DFT results

r2SCAN+rVV10 run on fluorinated monoclinic HfO2(-111), with 18.3 F per nm², reaction Hf* + F* + Htfac(g) → Hf(tfac)* + HF(g) (tfac = trifluoroacetylacetonate) at a top Hf atom (originally bonded to 6 F; already out on the surface, 6.3 Å from its lattice site), in a rebuilt form of the surface, 1.31 nm² cell (remark: not checked against measurements; the surface has many rebuilt forms, and lower ones may exist; the surface is metastable, as it has a lower form) finished: ΔE_rxn for the ligand-uptake step = -1.13 eV
RPBE//r2SCAN+rVV10 run on (111)-oriented CdF2 surface, reaction Cd(HCOO)* + F* + HCOOH(g) → Cd(HCOO)2* + HF(g) at a top Cd atom (originally bonded to 7 F), simulation cell with a 1.50 nm² cross-section parallel to the surface (remark: not checked against measurements; a state may be metastable) finished: ΔE_rxn for the ligand-uptake step = 0.22 eV
r2SCAN+rVV10 run on ScF3(100) at its sixfold site, reaction Sc* + CO(g) → Sc(CO)* at a top Sc atom (originally bonded to 6 F), 1.62 nm² cell (remark: not checked against measurements; a state may be metastable) finished: ΔE_rxn for the ligand-uptake step = -0.37 eV
RPBE//r2SCAN+rVV10 run on (01-12)-oriented InF3 surface, reaction In* + N2H4(g) → In(N2H4)* at a top In atom (originally bonded to 6 F), simulation cell with a 1.17 nm² cross-section parallel to the surface (remark: not checked against measurements) finished: ΔE_rxn for the ligand-uptake step = -0.92 eV
HSE06-D3(BJ)//r2SCAN+rVV10 run on (110)-oriented ZnF2 surface, reaction Zn(tfac)* + F* + Htfac(g) → Zn(tfac)2* + HF(g) (tfac = trifluoroacetylacetonate) at a top Zn atom (originally bonded to 5 F), simulation cell with a 1.65 nm² cross-section parallel to the surface (remark: not checked against measurements; a state may be metastable) finished: ΔE_rxn for the ligand-uptake step = 0.55 eV
RPBE//r2SCAN+rVV10 run on (10-14)-oriented CoCl2 surface, reaction Co(N2H4)* + N2H4(g) → Co(N2H4)2* at a top Co atom (originally bonded to 5 Cl), simulation cell with a 1.49 nm² cross-section parallel to the surface (remark: not checked against measurements; its electronic state is in doubt) finished: ΔE_rxn for the ligand-uptake step = -0.69 eV
ωB97M-V//r2SCAN+rVV10 run on β-ZrF4(-111), reaction Zr(OCH3)3* + F* + CH3OH(g) → Zr(OCH3)4* + HF(g) at a top Zr atom (originally bonded to 6 F), 1.80 nm² cell (remark: not checked against measurements; a state may be metastable) finished: ΔE_rxn for the ligand-uptake step = 0.43 eV
RPBE//r2SCAN+rVV10 run on α-AlF3(01-12) at its sixfold site, reaction Al(acac)2* + F* + Hacac(g) → Al(acac)3* + HF(g) at a top Al atom (originally bonded to 6 F), 1.92 nm² cell (remark: not checked against measurements; a state may be metastable; crowded by its periodic images) finished: ΔE_rxn for the ligand-uptake step = 1.19 eV